Crystal & Symmetry & Case & Functional & Remark & Result \\
\hline
Si2N2O & Cmc21 & Cr on Si's site, charge -2, spin 2, about C1 symmetry, nucleus: Cr with 1 O at 1.90 Å and 3 N at 1.97 to 2.10 Å, part of the defect and with the most spin & DD-PBE0 on HSE06 geometries & not checked against measurements; the sign means little, as η is near 1 & C_Q(⁵³Cr) 16.6 MHz \\
GaN (gallium nitride) & - & substitutional Cr on the Ga site, charge -1, spin 2, about C3v symmetry, nucleus: Cr with 4 N at 2.02 to 2.10 Å, part of the defect and with the most spin & HSE06 & not checked against measurements & C_Q(⁵³Cr) -47.1 MHz; EFG asymmetry (V_xx − V_yy)/V_zz 0.00 \\
hexagonal La2O3 & P-3m1 & Cr on La's site, charge -1, spin 2, about C1 symmetry, nucleus: Cr with 4 O at 2.00 to 2.11 Å, part of the defect and with the most spin & DD-PBE0 on HSE06 geometries & not checked against measurements & C_Q(⁵³Cr) -19.1 MHz \\